Simulation summary

When the (11-20) surface of Cu4Al3 in R3m (4.1 Å film) is calculated with BLYP (remark: doubtful), the D(E) averaged from about 0.2 eV below to about 0.2 eV above E_F is 0.375 states/eV per atom.
We ran rev-vdW-DF2 on a Hg substitutional on Ga in orthorhombic Sr5Au2Ga in Fmmm (1 of 4 replaced) and found that its D(E) averaged from about 0.4 eV below to about 0.4 eV above E_F is 0.751 states/eV per atom.
When monoclinic Al2Ge2O7 (010) in P2_1/c (thickness t = 4.8 Å) is calculated with TASK, the VBM depth below vacuum is 7.96 eV.
When K2Pt in Fm-3m is calculated with hybrid DFT (HSE06), the computed lowest direct bandgap is 2.243 eV.
We ran DFT-PBEsol on Y4CTe2 in C2/m (remark: doubtful: the average over energy may be far from the value at the Fermi level itself, and can even change the other way) and found that its D(E) averaged from about 0.2 eV below to about 0.2 eV above E_F is 0.679 states/eV per atom.
We ran SOGGA on tetragonal HfZrCu2Sn4 in P4mm and found that its D(E) averaged from about 0.4 eV below to about 0.4 eV above E_F is 0.416 states/eV per atom.
When a F substitutional on O (site 1 of 3) in keatite (SiO2) (1 of 24 replaced) is calculated with DFT-PBEsol, the net spin magnetization integrated over the cell is 1 Bohr magnetons.
We ran DFT (r2SCAN) on a neutral vacancy on the Mg sublattice in tetragonal Fr2MgH4 in I4/mmm (63-atom host supercell) (remark: doubtful: the cell's symmetry or starting geometry may have kept it from a lower structure) and found that its average outward movement of the atoms coordinating the defect site is 0.472 angstrom and its displacement d_max of the most displaced host atom is 0.635 angstrom.
When orthorhombic Y2Rh2In (010) in Immm (thickness t = 5.8 Å) is calculated with hybrid DFT (HSE06), the vacuum work function is 3.60 eV.
We ran DFT (LDA) on a neutral vacancy on the Cr sublattice in trigonal MoCrC in P3m1 (27-atom host supercell, chemical potentials taken from the elemental phases) (remark: doubtful: it includes the strain energy of another functional's geometry) and found that its ΔE_f is 3.06 eV.
When a sheet of NbSn3S8 is calculated with DFT (r2SCAN) (remark: doubtful: the k-points may have missed a band edge, or a crossing of bands), the conduction band minimum below the vacuum level is 5.77 eV.
When hexagonal VCu2 (10-10) in P6/mmm (thickness t = 7.2 Å) is calculated with WC (remark: doubtful: it includes the strain energy of another functional's geometry), the surface energy is 2.58 J m⁻².
When tetragonal TiIrAl2 in I-4m2 is calculated with PET-OMAD-S (machine-learned potential) (remark: doubtful: it relaxed to a cell whose proportions differ from the given one's by over 8%), the cell volume per atom is 14.6 A^3/atom.
We ran DFT (r2SCAN) on neutral antisite Rh on the La sublattice in tetragonal CaLaRh2 in P4/mmm (32-atom host supercell, chemical potentials taken from the elemental phases) and found that its ΔE_f is 2.86 eV.
When orthorhombic MnFeGe (010) in Pmmn (thickness t = 7.5 Å) is calculated with DFT-PBEsol, the D(E) averaged from about 0.2 eV below to about 0.2 eV above E_F is 0.775 states/eV per atom, the spin polarization near the Fermi level is -32.13 % and the highest spin magnetic moment among all atomic sites is 3.120 Bohr magnetons.
When tetragonal TaPd9InGa in I4/mmm is calculated with hybrid DFT (HSE06) (remark: doubtful: it includes the strain energy of another functional's geometry), the mixing energy relative to TaPd9Ga2 and TaPd9In2 in the I4/mmm structure is 3.399 meV per atom.
We ran optB88-vdW on an In substitutional on Mg (next to 4 Mg and 4 Zr) in cubic Mg2ZrRh in F-43m (1 of 16 replaced) (remark: doubtful: it includes the strain energy of another functional's geometry) and found that its substitutional energy is -0.47 eV.
We ran hybrid DFT (HSE06) on neutral antisite Ti on the Ta sublattice (8-fold site) in tetragonal TiTa in P4/mmm (32-atom cell, Ti-rich growth conditions) (remark: doubtful: it includes the strain energy of another functional's geometry) and found that its ΔE_f is 0.24 eV.
When an Ag substitutional on Ru (site 2 of 3) in monoclinic Ru5Rh2Al7 in P2/m (1 of 10 replaced) is calculated with DFT-PBEsol, the D(E) averaged from about 0.4 eV below to about 0.4 eV above E_F is 0.519 states/eV per atom.
We ran rVV10 on monoclinic Re3Cl8F in Cm (well-separated dopants) (remark: doubtful: the reference from which the result counts may be unsound) and found that its pair interaction energy E_int (negative values indicate attraction) is -0.312 eV.
When tetragonal Ti4Fe in I4/m is calculated with DFT (LDA) (remark: doubtful: it includes the strain energy of another functional's geometry), the E_f is -0.14 eV atom⁻¹.
When Fe3PbGe2 in P6/mmm is calculated with DFT-PBEsol, the cell volume per atom is 15.0 A^3/atom.
When a (010) film of Ti3V2C5 (about 8 Å thick, with Ta for the outermost Ti) is calculated with DFT (r2SCAN), the D(E) averaged from about 0.2 eV below to about 0.2 eV above E_F is 0.392 states/eV per atom.
We ran hybrid DFT (HSE06) on orthorhombic MnBiS2Cl (010) in Pnma (thickness t = 5.7 Å) (remark: not the ground state) and found that its computed band gap is 1.47 eV.
We ran DFT-PBEsol on the (110) surface of Hf2ZnIn in P4/mmm (6.4 Å film) and found that its surface energy is 1.65 J m⁻².
We ran hybrid DFT (HSE06) on a neutral In-on-As antisite (site 7 of 7) in In2Al5As7 in Cm (42-atom cell) (remark: doubtful: the moment doesn't fit the electron count, so bands are partly filled on this k-mesh) and found that its computed maximum bandgap in the neighbourhood of the Fermi energy is 0.767 eV, its computed gap between the highest occupied and lowest unoccupied levels is 0.000 eV, its net spin magnetization integrated over the cell is 1 Bohr magnetons and its highest spin magnetic moment among all atomic sites is 0.173 Bohr magnetons.
We ran r²SCAN+SOC on tetragonal MgNbPt2 (110) in P4/mmm (thickness t = 4.0 Å) and found that its D(E) averaged from about 0.2 eV below to about 0.2 eV above E_F is 0.705 states/eV per atom.
We ran r²SCAN+SOC on a neutral Ag vacancy (site 2 of 3) in Sc6IrAg5 in Immm (24-atom cell) and found that its D(E) averaged from about 0.4 eV below to about 0.4 eV above E_F is 0.761 states/eV per atom.
When a N substitutional on S in orthorhombic AgSbS in Pnma (1 of 8 replaced) is calculated with PBEsol+D3(BJ) (remark: doubtful: it includes the strain energy of another functional's geometry), the substitutional energy is 2.17 eV.
We ran r²SCAN+D3(BJ)+SOC on monoclinic Pd4AuSn (110) in C2/m (thickness t = 10.7 Å) and found that its surface energy is 1.95 J m⁻².
We ran MEAM (force field) on monoclinic PdNi3 in C2/m and found that its cell volume per atom is 12.1 A^3/atom.
When neutral antisite Al on the Zn sublattice (next to 3 Al and 6 Mg) in trigonal MgZnAl in P31m (27-atom host supercell, chemical potentials taken from the elemental phases) is calculated with LAK (remark: doubtful: it includes the strain energy of another functional's geometry), the ΔE_f is 0.24 eV.